Simulation summary

We ran HISS on the (0001) surface of Mg3YCu3 in P63/m (8.7 Å film) and found that its WF is 3.6 eV.
When the (100) surface of Cu3SbTe4 in I-42m (12.1 Å film) is calculated with r²SCAN, the WF is 5.0 eV.
When the (110) surface of YSc2Ir3 in P4/mmm (4.6 Å film) is calculated with LDA, the WF is 4.1 eV.
We ran LDA on a (100)-oriented Ca1 Cu2 Ga1 Ge1 surface in Imm2 (12.0 Å film) and found that its WF is 3.8 eV.
When a (010)-oriented Fe2 Pt3 surface in Fdd2 (6.5 Å film) is calculated with MS-PBEl, the WF is 4.7 eV.
Experimentally, V2O3 (R-3c) has a work function of 4.9 eV (photoemission spectroscopy). When a (11-20)-oriented corundum-type V$_{2}$O$_{3}$ surface in R-3c (7.2 Å film) is calculated with r²SCAN (remark: doubtful), the WF is 4.3 eV.
We ran PBEsol on a (100)-oriented C1 N1 Nb2 surface in Imm2 (8.9 Å film) and found that its WF is 4.0 eV.
We ran r²SCAN on a (110)-oriented Sc4 Y1 surface in I4/mmm (9.3 Å film) and found that its WF is 2.8 eV.